Task: estimate the r²SCAN+rVV10 result for SnClF$_{3}$ (space group R$\bar{3}$, rhombohedral).
Answer: energy of formation -2.25 eV per atom

Q: What does r2SCAN give for Co$_{8}$Si (space group I4/mmm, tetragonal)?
A: The energy of formation is -0.05 eV per atom.

Task: estimate the r2SCAN result for ordered CaMg$_{0.5}$Zn$_{1.5}$ (space group P6$_{3}$/mmc, hexagonal).
Answer: energy of formation -0.23 eV per atom

Task: estimate the r²SCAN+U+rVV10 result for MoP5O15 (space group P21/m).
Answer: energy of formation -2.11 eV per atom

Task: estimate the r2SCAN result for Ga$_{5}$Zn$_{2}$ (space group C2/c, monoclinic).
Answer: energy of formation 0.10 eV per atom

Q: What does r2SCAN give for Ir$_{3}$Fe (space group Pmmn, orthorhombic)?
A: The energy of formation is -0.07 eV per atom.

Task: estimate the r2SCAN result for CrCo2Zn (space group P4/mmm).
Answer: energy of formation 0.11 eV per atom

Task: estimate the r2SCAN result for ZnPtY$_{2}$ (space group P2$_{1}$/m, monoclinic).
Answer: energy of formation -0.88 eV per atom

Q: What does r²SCAN+rVV10 give for Cs10Po4Se (space group I4/m)?
A: The energy of formation is -1.14 eV per atom.

Task: estimate the r²SCAN+rVV10 result for KI$_{2}$ (space group C2/m, monoclinic).
Answer: energy of formation -1.11 eV per atom

Task: estimate the r2SCAN result for PaLuSr$_{2}$O$_{6}$ (space group P2$_{1}$/c, monoclinic).
Answer: energy of formation -3.65 eV per atom

Task: estimate the r²SCAN+U result for CrZn$_{2}$F$_{6}$ (space group P2$_{1}$/c, monoclinic).
Answer: energy of formation -2.58 eV per atom